DFT results

amorphous In-Ga-O with In:Ga = 2:1, Ga atom (neighbours O at 1.82, 1.86 and 1.88 Å; H at 1.61 Å; nearest metal Ga at 3.14 Å; 1.61 Å from the defect) at an O vacancy holding one H (charge +1; as H on metal; the missing O was bonded to 2 In and 1 Ga; nearest metals Ga at 1.9 Å, In at 2.3 Å, In at 2.6 Å, In at 3.2 Å and In at 3.4 Å) / LAK ΔSCF on r²SCAN geometries (remark: not checked against measurements; a learned potential made the glass; without the cell's charged background, about 0.2 eV higher per unit of positive charge) / E_B(Ga 2p) − ⟨E_B(Ga 2p, defect-free film)⟩ 0.30 eV
CoAl [Pm-3m], in compression along [111], other stresses relaxed / r2SCAN (remark: past the first instability in r2SCAN) / separation of the cobalt–aluminum neighbours most extended by the load at 18% applied compressive strain 2.473 Å / separation of the cobalt–aluminum neighbours most extended by the load at 20% applied compressive strain 2.480 Å / separation of the cobalt–aluminum neighbours most extended by the load at 22% applied compressive strain 2.486 Å / separation of the cobalt–aluminum neighbours most extended by the load at 24% applied compressive strain 2.496 Å / separation of the cobalt–aluminum neighbours most extended by the load at 26% applied compressive strain 2.509 Å / separation of the cobalt–aluminum neighbours most extended by the load at 28% applied compressive strain 2.522 Å
NH2/NH-terminated β-Si3N4(0001) (6.0 NH2 nm⁻², 6.0 NH nm⁻²), reaction N-H* + HfI4 → N-HfI3* + HI (first ligand exchange), in-plane supercell area 1.50 nm² / rev-vdW-DF2//r²SCAN+rVV10 (remark: not checked against measurements) / E_ads of the unreacted molecule (negative = bound) -0.98 eV
amorphous In-Ga-Zn oxide (In:Ga:Zn = 3:1:1), O atom (bonded to 4 Zn; 3.77 Å from the defect) at interstitial H (charge -1; as a hydroxyl; nearest metals In at 2.3 Å, Zn at 2.3 Å, Zn at 2.6 Å, In at 2.7 Å and In at 2.8 Å) / HSE06 on r²SCAN geometries (remark: such values missed their lab check; a learned potential made the glass; it may ionize in a larger cell; metals trap two of the electrons, and in HSE06 such forms are almost never as stable as charge +1) / C_Q(¹⁷O) 0.58 MHz
an O vacancy with added F near the interface of amorphous La2O3 on amorphous SiO2, 6.1 Å into the amorphous La2O3 from interface 1 / r2SCAN (remark: one site in one model; includes a wider rearrangement of the stack; not checked against measurements) / dissociation energy for release of a free F atom, defect charge q = +1 in both initial and final states 7.18 eV / binding energy with respect to atomic F (positive = exothermic binding) at E_F = E_C of amorphous La2O3 6.12 eV
non-crystalline In–Ga–Zn oxide with [In]:[Ga]:[Zn] = 5:1:6, O atom (bonded to 2 In and 1 Zn; 3.87 Å from the defect) at an O vacancy with one H 3.2 Å away (charge -1; as H on metal; the missing O was bonded to 1 In, 1 Ga and 1 Zn; the metals nearest to the vacant site are In at 1.7 Å, In at 2.0 Å, In at 2.3 Å, Zn at 2.3 Å and Zn at 3.7 Å) / HSE06 on r²SCAN geometries (remark: such values missed their lab check; a learned potential made the glass; the structure isn't a minimum in HSE06; metals trap two of the electrons, and in HSE06 such forms are almost never as stable as charge +1) / C_Q(¹⁷O) 5.60 MHz
F on O's site in amorphous In-Ga-Zn oxide (In:Ga:Zn = 3:1:2) / HSE06 (relaxed in HSE06) (remark: a learned potential made the glass; not checked against measurements; some sites trap no further electrons; some of its traps are shallow in r2SCAN, and may ionise in a larger cell) / σ[ε(+1/-1)], site-to-site 0.39 eV
Ba-substituted m-phase Hf0.5Zr0.5O2 (P21/c) with a Ba cation fraction of 3.12% and a compensating O-vacancy fraction of 1.56%, polar-phase (111) in-plane lattice, ε_∥ = +1%, this phase in its lowest-energy epitaxial orientation, single quasirandom Zr16Hf15BaO63 supercell / HSE06 on r²SCAN+rVV10 geometries (remark: not checked against measurements) / HOMO energy relative to the polar Pca2_1 film, anion-aligned 0.00 eV / conduction band minimum relative to that of the polar Pca21 film (aligned at the anions) -0.04 eV
reaction H2* → 2 H* on Si-terminated CoSi2(111) precovered with 10.8 H per nm², slab cell with a surface area of 1.12 nm² / r²SCAN+rVV10//rev-vdW-DF2 (remark: the same calculation in rev-vdW-DF2 missed its lab check on clean surfaces' barriers) / activation energy from the adsorbed reactant 0.80 eV / E_TS − E(separately adsorbed products) 1.42 eV / E_a,app (from the gas-phase reactant) 0.75 eV
bare TiN(100), Al atom (in C2H6Al; bonded to 2 C, and to N and Ti of the surface) of the adsorbed product of the step AlMe3 → AlMe2* + Me*, coverage 0.86 per nm² / r²SCAN on r²SCAN+rVV10 geometries (remark: the program warned about the relaxation's electronic state; the product may have lower forms) / Q_Bader of Al (ground state) 1.83 e / final-state partial charge on Al from Bader analysis, including the charge of the core hole 1.45 e / screening electrons gained by the adsorbate with the core hole (Bader count, which overstates charge transfer) 1.07
Si-H bond of Si(OSiH3)2(SiH3)-H, a cluster model of silicon's native oxide, cleaved in water by HF2⁻ with NH4⁺, reactants plus 3 explicit H2O, preformed etchant complex conc. 1 M, associative mechanism / ωB97M-V/C-PCM//B3LYP-D4 (remark: this method missed its lab check) / G_rel of the reactant complex (RC) at 25 °C, with the infinitely separated reactants set to zero 42.5 kJ mol⁻¹ / relative Gibbs energy of TS1 (Si-F formation, 25 °C, separated reactants taken as zero) 62.2 kJ mol⁻¹ / free energy ΔG of the reaction intermediate referenced to infinitely separated reactants (adduct, 25 °C) 38.7 kJ mol⁻¹ / free energy of the second transition state (Si–H bond breaking and hydrogen transfer) with respect to the isolated reactants at 25 °C 69.0 kJ mol⁻¹ / Gibbs energy ΔG of the post-reactive complex relative to the reactants at infinite separation (25 °C) -92.0 kJ mol⁻¹
amorphous In-Zn oxide (In:Zn = 1:2), Zn atom (bonded to 4 O; 3.06 Å from the defect) at interstitial H (charge -1; as a hydroxyl; nearest metals Zn at 2.7 Å, In at 2.7 Å, Zn at 2.8 Å, Zn at 3.1 Å and Zn at 3.1 Å) / HSE06 on r²SCAN geometries (remark: such values missed their lab check; a learned potential made the glass; it may ionize in a larger cell; metals trap two of the electrons, and in HSE06 such forms are almost never as stable as charge +1; includes a lasting rearrangement of the glass) / ⁶⁷Zn quadrupole coupling constant (C_Q) 21.0 MHz
the aqueous conversion of [In(C5H8NO2)(H2O)4]²⁺ (octahedral, singlet, ligand bound by 1 amine N and 1 carboxyl O) to [In(C5H9NO2)(OH)(H2O)4]²⁺ (octahedral, singlet, ligand bound by 1 carboxyl O, protonated at amine N), balanced by liquid water; ligand, in any protonation state: L-prolinate / r²SCAN-D4/SMD//B3LYP-D4 with no outer waters (remark: not checked against measurements) / standard Gibbs energy change (ΔG°, 25 °C) -6.2 kJ mol⁻¹
NbAl3 [I4/mmm], Sn on Nb's site / r2SCAN (remark: not checked against measurements) / defect formation energy of dissolved Sn, chemical potentials fixed by bulk Sn and bulk Nb 5.02 eV
In substituting for Si near the a-SiO2/a-InGaZnO4 interface, 2.1 Å deep in the a-SiO2 layer measured from interface 1, bonded to 4 O / HSE06 (remark: one site in one model; shallow levels aren't counted; includes a wider rearrangement of the stack; its depth differs with its charge) / energetically favored charge state with the Fermi level at the top of the valence band of amorphous InGaZnO4 1 e / q(E_F = E_CBM), a-InGaZnO4 -1 e
w-aluminum nitride, Hf_Al–Be_Al center, charge -1, spin 1/2, about C1 symmetry, nucleus: Al with 4 N at 1.87 to 1.90 Å, 5.36 Å from the atom with the most spin / r²SCAN on HSE06 geometries (remark: the isotropic part lacks core polarization) / ²⁷Al isotropic hyperfine coupling constant 21.0 MHz / ²⁷Al dipolar hyperfine coupling b (A_∥ = a_iso + 2b) 0.98 MHz
the reaction CO* → C* + O* on Si-terminated ZrSi2(021) (axes c < a < b) / harmonic transition-state theory on optB88-vdW//rev-vdW-DF2 (remark: the same calculation in rev-vdW-DF2 missed its lab check on barriers) / log10(k_f/s⁻¹) at 200 °C 3.1 / log10(k_f/s⁻¹) at 300 °C 4.6 / log10(k_f/s⁻¹) at 400 °C 5.7 / log10 k_b (s⁻¹ per site, unit coverages) at 300 °C -10.7 / log10 of the reaction probability per incident gas molecule at 300 °C -1.7
SiH3N(CH3)2 adsorbed on the Si-terminated Mo3Si(110) surface pre-covered by 7.4 Br nm⁻², slab cell with a surface area of 1.35 nm² / RPBE//rev-vdW-DF2 (remark: the same calculation in rev-vdW-DF2 missed its lab check on clean surfaces) / surface binding energy of the adsorbate, E_b (negative if bound) 0.17 eV
Mg at the (114)[1-10] Σ9 STGB of fcc Ir, occupying Ir lattice sites, 3.19 solutes per nm² / LAK + Landauer transport (remark: the same calculation in r2SCAN missed its lab check on pure metals' clean boundaries; a lower structure may exist; may not be converged) / Δγ_GB (specific resistance change from the clean GB) 0.336 fΩ m² / areal resistance 0.906 fΩ m² / average probability of electron reflection 64.7 % / Landauer conductance per unit area 0.7138 ×10¹⁵ S/m²
ScSi (scandium monosilicide) [Cmcm, orthorhombic], V_Sc–N_i center / r²SCAN + defect scattering theory (remark: not checked against measurements; probably only metastable against splitting into two defects; another form has nearly the same energy) / Δρ_0,avg/c in the dilute limit 62.5 μΩ cm per at.% / dilute-limit defect resistivity per at.% for current along a 99.8 μΩ cm per at.% / dilute-limit defect resistivity per at.% for current along b 71.0 μΩ cm per at.% / Δρ_0,c per at.% in the dilute limit 16.7 μΩ cm per at.%
2,2,6,6-tetramethyl-3,5-heptanedione (enol) adsorbed on hydroxylated anatase TiO2(001), with 4.7 terminal OH per nm², non-dissociative adsorption, θ = 0.39 nm⁻² / r²SCAN+rVV10 (remark: the real surface's reconstruction is left out) / smallest H-acceptor separation among surface-donated O-H···O hydrogen bonds 1.63 Å / largest change in O-H bond length on adsorption -0.019 Å / largest change in C-O bond length on adsorption 0.011 Å / largest C-C bond length change, adsorbed minus free molecule -0.010 Å
nitrogen on the oxygen site with added hydrogen near the interface of a-HfO2 on a-In3GaZn2O8, at a depth of 6.4 Å in amorphous In3GaZn2O8 from interface 1 / r2SCAN (remark: one site in one model; a metastable level in HSE06; the glass itself may hold the carrier; the passivant doesn't stay bonded at the defect; includes a wider rearrangement of the stack; its depth differs with its charge; the same calculation in HSE06 missed its lab check) / E_t − E_v (+6/+5), a-In3GaZn2O8 0.21 eV / E_t − E_v (+3/+2), a-In3GaZn2O8 1.11 eV
adsorbate-free W (110) facet, surface W atom (bonded to 10 W, and to N of the adsorbate; 0.2 Å above the adsorbate-free surface's top heavy atom) beside intact adsorbed HfCp(NMe2)3, adsorption density 0.88 nm⁻² / PBEsol ΔSCF on r²SCAN+rVV10 geometries (remark: its lab check passed, but had no case like this; partly dissociated, with a bond stretched by over 18%) / BE(W 4f7/2) relative to the Fermi edge with single-line experimental calibration 31.29 eV / W 4f7/2 core-level shift with respect to the substrate line -0.10 eV
elementary step ZrBr4* → ZrBr3* + Br* on D0₂₃-type ZrAl3(110) with Al termination / r²SCAN+rVV10//rev-vdW-DF2 (remark: this method puts whole depositions too far uphill) / reaction energy with each species adsorbed separately 0.40 eV
Ti5Si3 (pentatitanium trisilicide) [P63/mcm, hexagonal], F hopping between interstitial positions / RPBE on rescaled r²SCAN geometries (remark: not checked against measurements) / migration energy for three-dimensional diffusion excluding zero-point energy 4.04 eV / migration energy E_m for three-dimensional diffusion including r2SCAN ZPE 4.04 eV
rock salt GaN with Mg on 4.17% of the cation sites and Ge on 4.17% of the cation sites, stress-free, one quasi-random Ga44Mg2Ge2N48 cell / r²SCAN+rVV10 / CN_eff(Ga) 6.0 / average length of bonds to Ga 2.104 Å / CN_eff(Ge) 6.0 / average length of bonds to Ge 2.034 Å / CN_eff(Mg) 6.0 / average length of bonds to Mg 2.180 Å
gas-phase protolysis TiCpCl3 + HI → TiCpCl2I + HCl / ωB97X-D3(BJ) / ΔS_rxn at 298 K and 1 bar -6.5 J/(mol K) / ZPE correction to ΔH_rxn 2.2 kJ mol⁻¹
reaction Ti(CH3)2Cp2* → Ti(CH2)(CH3)Cp2* + H* on Si-terminated C54-TiSi2(111) precovered with 8.8 Cl per nm², slab cell with a surface area of 1.82 nm² / harmonic transition-state theory on RPBE//rev-vdW-DF2 (remark: the barrier may be far too high, as the path may not begin at the reactant's lowest pose; the surface itself rearranges; counts from the reactant's rearranged layer; the top may be too high, as its layer is in a higher form than the reactant's; may include a further rebuilding of the surface; only an estimate, as no saddle converged; may be too fast, as any rise to the separated fragments isn't counted) / log10 of the probability of reaction per impinging gas molecule at 300 °C, provided the layer does not block it -38.9
BN (boron nitride) [F-43m, cubic], V_N defect, spin-polarized, total moment 0 μB at charge state +1 and 1 μB at charge state 0 / HSE06 (remark: the carrier changes its orbital on the way; such barriers missed their lab check, and real ones can be far lower) / Marcus electron-capture barrier, q = +1 0.02 eV / ΔE_b for hole capture, q = 0 (classical, from potential energy curves along the configuration coordinate) 2.50 eV
rutile GeO2 [P42/mnm], Ga on Ge's site, net spin 1 μB at charge 0 and 0 μB at charge -1 / DD-r²SCAN (remark: the carrier changes its orbital on the way; such barriers missed their lab check, and real ones can be far lower) / classical thermal barrier for electron capture from the 1D configuration-coordinate model, starting charge state 0 1.19 eV
TiAlN2 [I41/amd, tetragonal], P trapped at a vacancy of Ti, P coordinated to 3 N, one Al atom shifted from its own site onto the Ti sublattice / r2SCAN (remark: rough, from a coarse k-mesh) / trace of the relaxation volume tensor 2.4 Å^3
HF* → F* + H* on Al-terminated Al3Ta(110) with 17.2 F/nm² preadsorbed, slab cell with a surface area of 1.4 nm² / harmonic transition-state theory on optB88-vdW//rev-vdW-DF2 (remark: the same calculation in rev-vdW-DF2 missed its lab check on clean surfaces' barriers; the surface itself rearranges; the layer rearranges into a lower form than its reference; the layer has a lower arrangement that the search missed; counts from the reactant's rearranged layer; the top may be too high, as its layer is in a higher form than the reactant's; may include a further rebuilding of the surface; the layer is metastable) / log10(k_f/s⁻¹) at 200 °C 0.0 / log10(k_f/s⁻¹) at 300 °C 2.3 / log10(k_f/s⁻¹) at 400 °C 3.9 / log10 k_b (s⁻¹ per site, unit coverages) at 300 °C -7.5